Computed values

GGA-PBEsol run on rock-salt GeSe, at 2 GPa finished: unit-cell parameter a = 5.502 angstrom, mass per unit volume = 6.045 g/cc, average nearest-neighbor distance = 2.751 angstrom [experiment: GeSe (high-temperature cubic B1, Fm-3m) at ambient pressure: a = 5.73 Å; GeSe (orthorhombic, Pnma) at ambient pressure: density = 5.52 g/cm³]
GGA-PBE run on zinc-blende Si₀.₅Ge₀.₅ in F4̄3m, cubic finished: unit-cell parameter a = 5.612 angstrom, mass per unit volume = 3.785 g/cc, average nearest-neighbor distance = 2.430 angstrom
GGA-PBEsol run on PtCd₂Zn in P4/mmm, tetragonal, +1% uniaxial strain along [001] finished: unit-cell parameter a = 3.466 angstrom, length of lattice vector c = 5.717 angstrom, mass per unit volume = 11.74 g/cc, average nearest-neighbor distance = 2.833 angstrom, d_min(Pt–first shell) = 2.830 angstrom, longest Pt–neighbour distance in the first coordination sphere = 2.858 angstrom
PBE+U run on Na₄FeNi₂O₆ in C2/m, monoclinic finished: unit-cell parameter a = 7.879 angstrom, length of lattice vector b = 5.734 angstrom, length of lattice vector c = 7.799 angstrom, conventional unit-cell parameter β = 90.40 deg
GGA-PBEsol run on In₂O₃ in C2/m, monoclinic, -0.5% uniaxial strain along [001] finished: unit-cell parameter a = 12.15 angstrom, length of lattice vector b = 3.319 angstrom, length of lattice vector c = 6.830 angstrom, mass per unit volume = 6.979 g/cc, average nearest-neighbor distance = 2.088 angstrom, d_min(In–first shell) = 2.064 angstrom [experiment: unstrained In2O3 (phase not stated): density = 7.179 g/cm³ (cubic)]
GGA-PBEsol run on NbTi₃Si₄ in Pmmm, orthorhombic, +1.2% biaxial strain in the (001) plane finished: unit-cell parameter a = 3.591 angstrom, length of lattice vector b = 4.365 angstrom, length of lattice vector c = 7.476 angstrom, mass per unit volume = 4.942 g/cc, average nearest-neighbor distance = 2.583 angstrom, d_min(Si–first shell) = 2.564 angstrom
PBE+D3(BJ) run on ordered MoS₁.₅Te₀.₅ in Imm2, orthorhombic, at 6 GPa finished: unit-cell parameter a = 3.172 angstrom, length of lattice vector b = 24.30 angstrom, length of lattice vector c = 5.456 angstrom, mass per unit volume = 6.566 g/cc, average nearest-neighbor distance = 2.430 angstrom, d_min(Te–first shell) = 2.657 angstrom
GGA-PBEsol run on Mo₂Co in Fm3̄m, cubic, at 3 GPa finished: unit-cell parameter a = 5.639 angstrom, mass per unit volume = 9.292 g/cc, average nearest-neighbor distance = 2.442 angstrom, d_min(Co–first shell) = 2.442 angstrom, longest Co–neighbour distance in the first coordination sphere = 2.442 angstrom, ΔV/V_0 = -1.292 %
GGA-PBEsol run on Hf₅C₂N₃ in I4/mmm, tetragonal, +1.2% uniaxial strain along [001] finished: unit-cell parameter a = 3.202 angstrom, length of lattice vector c = 22.99 angstrom, mass per unit volume = 13.50 g/cc, average nearest-neighbor distance = 2.256 angstrom, d_min(C–first shell) = 2.246 angstrom, longest C–neighbour distance in the first coordination sphere = 2.325 angstrom
GGA-PBE run on Ti3Ag in Pm-3m finished: unit-cell parameter a = 4.098 angstrom, mass per unit volume = 6.070 g/cc, average nearest-neighbor distance = 2.897 angstrom, d_min(Ag–first shell) = 2.897 angstrom, longest Ag–neighbour distance in the first coordination sphere = 2.897 angstrom
GGA-PBE run on Ti₂NiAl₃ in P6₃/mmc, hexagonal finished: unit-cell parameter a = 5.134 angstrom, length of lattice vector c = 7.843 angstrom
GGA-PBEsol run on Fe₄PtPdNi₂ in Pmm2, orthorhombic finished: unit-cell parameter a = 3.610 angstrom, length of lattice vector b = 3.654 angstrom, length of lattice vector c = 7.345 angstrom, mass per unit volume = 11.01 g/cc, average nearest-neighbor distance = 2.555 angstrom, d_min(Ni–first shell) = 2.541 angstrom